Simulation summary

Compound; Space group; Functional; Result
Ba2Ti2F11; No. 154; r²SCAN+U; "average partial charge on barium by Bader partitioning 1.77 e; average partial charge on titanium by Bader partitioning 2.40 e; average partial charge on fluorine by Bader partitioning -0.76 e"
Ti3VGe2C2; No. 156; r²SCAN; "average partial charge on titanium by Bader partitioning 1.53 e; average partial charge on vanadium by Bader partitioning 1.29 e; average partial charge on germanium by Bader partitioning -0.97 e; average partial charge on carbon by Bader partitioning -1.97 e"
Mg2Ir2Si; No. 15; r²SCAN; "average partial charge on magnesium by Bader partitioning 1.61 e; average partial charge on iridium by Bader partitioning -2.34 e; average partial charge on silicon by Bader partitioning 1.45 e"
TiIrZn2; P21/m; r²SCAN; "average partial charge on titanium by Bader partitioning 1.48 e; average partial charge on iridium by Bader partitioning -1.52 e; average partial charge on zinc by Bader partitioning 0.02 e"
La8AgZn2; No. 12; r²SCAN; "average partial charge on lanthanum by Bader partitioning 0.62 e; average partial charge on silver by Bader partitioning -1.72 e; average partial charge on zinc by Bader partitioning -1.61 e"
Ti3CoTe; No. 11; r²SCAN; "average partial charge on titanium by Bader partitioning 1.05 e; average partial charge on cobalt by Bader partitioning -1.57 e; average partial charge on tellurium by Bader partitioning -1.60 e"
Sr3ScBi3; No. 12; r²SCAN+rVV10; "average partial charge on strontium by Bader partitioning 1.40 e; average partial charge on scandium by Bader partitioning 1.49 e; average partial charge on bismuth by Bader partitioning -1.90 e"
KCaBiCl6; No. 163; r²SCAN+rVV10; "average partial charge on potassium by Bader partitioning 0.88 e; average partial charge on calcium by Bader partitioning 1.60 e; average partial charge on bismuth by Bader partitioning 1.77 e; average partial charge on chlorine by Bader partitioning -0.71 e"